First-principles data

| Formula | Space group | Functional | Theoretical electronic band gap [eV] |
|---|---|---|---|
| BaSrF4 | Fd-3m | HSE06@PBE | 8.47 |